Simulation summary

r2SCAN+rVV10 predicts that the etch step (*O)SiF3 + HF(g) + NH3(g) → *OH + NH3(g) + SiF4(g) (HF breaking the last Si-O back bond, with NH3 as the proton's relay; once the site has reacted with 2 HF) on amorphous SiO2 with 4.1 F per nm² (at the Si that starts bonded to F at 1.56, F at 1.57, F at 1.57 and O at 1.60 Å, whose 1.60 Å bond breaks, 1.45 nm² cell) (remark: a proton is already shared or passed in the adsorbed state; one patch of a glass that a learned potential made; one site of one small amorphous model; the saddle covers only a later part of the step; the surface is metastable, as it has a lower form) has a barrier ZPE correction (referenced to the adsorbed initial state) of -0.05 eV.

r2SCAN-D4//ωB97X-D3(BJ) gives the gas-phase dissociative ionization e⁻ + RhCp(CO)(thf) → RhCp(CO) + THF⁺ + 2 e⁻ (thf: tetrahydrofuran) (remark: not checked against measurements; a ground state's spin is unsure) a thermochemical threshold at 0 K of 9.98 eV.

r2SCAN+rVV10 predicts that the reaction O-H* + SiH3(NiPr2) → O-SiH3* + HNiPr2 (first ligand exchange) on hydroxylated anatase TiO2(001), with 4.7 terminal OH per nm² (1.28 nm² cell) (remark: this method missed its lab check on barriers; a barrierless path may exist; a higher saddle may lie on the way; the saddle covers only a later part of the step) has a reaction barrier referenced to the starting point of the path of 0.07 eV, a saddle-point energy relative to the separated reactants of -0.90 eV and an overall energy barrier including desorption (largest rise from any state to a later one) of 0.42 eV.

HSE06 hybrid DFT predicts that a pair made of nitrogen incorporated on the oxygen sublattice and germanium incorporated on the yttrium sublattice in cubic Y2O3 (charge -1, spin 1/2, on the Y site with 6 O at a mean 2.28 Å, about C1 symmetry, nucleus: Y with 5 O at 2.24 to 2.35 Å and 1 N at 2.30 Å, 3.64 Å from the atom with the most spin) (remark: this charge is never the stable one; the isotropic part lacks core polarization) has a smallest-magnitude principal component of A(⁸⁹Y) of -13.9 MHz, a ⁸⁹Y principal hyperfine coupling constant (intermediate in magnitude) of -14.0 MHz and a largest-magnitude principal value of the ⁸⁹Y hyperfine tensor of -17.1 MHz.